Calculated properties

## CuPt-ordered In2PAs, Pb at the In position (Pb_In) (next to 1 As and 3 P), 1 out of 14
r²SCAN results
remark: doubtful
total magnetization of the cell: 0.250 μB
maximum atom-resolved spin moment: 0.022 μB

## Pd3Pt5Se8 (space group P1, No. 1)
r²SCAN results
remark: doubtful: it includes the strain energy of another functional's geometry
enthalpy of formation: -0.38 eV per atom